the study of doping limits (r2SCAN+rVV10, against HSE06's band edges) run on Ir2Si3Se3 [R-3] finished: p-type doping limit above the valence-band top = -0.73 eV, n-type doping limit below the conduction-band bottom = 0.76 eV, higher doping limit = 0.76 eV
r²SCAN run on Ga(NO2)3 [No. 167] finished: shear modulus = 9 GPa, Young's modulus = 23 GPa
HSE06 with spin-orbit coupling where it matters, at 300 K run on Ga(OH)2F [No. 2], carriers: electrons finished: density-of-states mass of the electrons in HSE06 = 0.42 mₑ
r2SCAN+rVV10 run on Pr2VO4(AsO4) [I-4m2] (remark: 4f moments left out) finished: net magnetic moment = 0.00 μB per atom
rev-vdW-DF2 run on monoclinic germanium arsenide finished: volume = 23.7 Å³ per atom
r²SCAN run on PaPtAl intermetallic [No. 216] finished: formation energy = -0.77 eV per atom
r2SCAN, for its lowest face run on YNb3O6 (yttrium niobium oxide) [No. 193] finished: surface energy = 1.72 J/m², work function = 2.87 eV
r²SCAN run on VRh2 intermetallic [No. 71] finished: formation energy = -0.32 eV per atom
r2SCAN+rVV10 run on calcium diboride [No. 191] finished: volume = 12.1 Å³ per atom
r2SCAN+rVV10 run on In2SeS2 [No. 8] finished: density = 5.24 g/cm³, energy above competing phases = 30 meV/atom, cohesive energy = 3.52 eV/atom
r²SCAN run on Ti3Cu4Sn4 [I-42m], (100) surface finished: surface energy = 1.13 J/m²
r²SCAN run on NbNi6Si (niobium nickel silicide) [No. 221], (100) surface, treated as non-magnetic finished: surface energy = 2.40 J/m²
r²SCAN run on MgZnAl2As2Te2 (010) surface [No. 26] finished: surface energy = 0.27 J/m²
r2SCAN+rVV10 run on Li3Ba2AgTe4 (lithium barium silver telluride) [No. 164] finished: shear modulus = 18 GPa, Young's modulus = 45 GPa
HSEsol run on HfTiO4 [P2/c] finished: calculated band gap = 4.87 eV [expt.: HfTiO4 (orthorhombic, Pbcn): optical gap = 3.42 eV (film, as deposited, indirect allowed transition, XPS Hf:Ti 0.48:0.52, optical absorption)]
r2SCAN0 run on RbCa23Zr3TaO32 [No. 8] finished: density = 3.78 g/cm³, energy above competing phases = 32 meV/atom
r2SCAN+rVV10 run on Hf5Pt2Cu3In3Sn2 [R3m] finished: volume = 20.1 Å³ per atom
r²SCAN run on Pt14ZnGe [R3m] finished: net magnetic moment = 0.00 μB per atom
r²SCAN run on RbHf9N10 [P-3m1] finished: density = 12.25 g/cm³, cohesive energy = 7.08 eV/atom, states at Fermi level = 0.16 per eV per atom
HSE06 run on NbGaSi (niobium gallium silicide) [No. 63] finished: density = 6.90 g/cm³, energy above competing phases = 15 meV/atom
r²SCAN run on Li3Y4Mg29 intermetallic [No. 156] finished: density = 2.07 g/cm³, energy above competing phases = 70 meV/atom, cohesive energy = 1.96 eV/atom, states at Fermi level = 0.53 per eV per atom
HSE06 run on PbSnF4 [P4/mmm] finished: calculated band gap = 4.39 eV [expt.: PbSnF4 (fluorite, Fm-3m): band gap = 3.5 eV (quenched to room temperature)]
r²SCAN run on Ni2PtIrO8 (nickel platinum iridium oxide) [No. 35], (100) surface finished: surface energy = 1.35 J/m²
r²SCAN run on W7Ge [P4/nmm] finished: net magnetic moment = 0.00 μB per atom
r²SCAN run on HgBeSiO4 [No. 82] finished: net magnetic moment = 0.00 μB per atom
r2SCAN+rVV10 run on K2Br (potassium bromide) [No. 194] finished: exfoliation energy = 30.2 meV/Å², exfoliation energy without the dispersion term = 27.3 meV/Å²
r²SCAN run on Al35P36H3 (10-10) surface [No. 156] finished: surface energy = 0.84 J/m²
G0W0 with spin-orbit coupling run on bismuth oxide [No. 114] finished: calculated band gap = 2.76 eV [expt.: band gap = 2.58 eV (β, tetragonal)]
r2SCAN+U run on AlMo7Si15PO48 [No. 1] finished: volume = 11.7 Å³ per atom
r²SCAN run on CoPt2 intermetallic [No. 139] finished: density = 17.73 g/cm³, energy above competing phases = -13 meV/atom, cohesive energy = 5.52 eV/atom, states at Fermi level = 0.63 per eV per atom
an estimate of Ce³⁺'s light (r2SCAN+U ΔSCF and a learned potential's force constants, scaled to measurement) run on Sr2SiO4 [Pnma] finished: estimated energy of Ce³⁺'s 5d-4f emission = 2.08 eV
r2SCAN+rVV10 run on Na2Zr8N9 (sodium zirconium nitride) [No. 166], (0001) surface finished: work function = 3.63 eV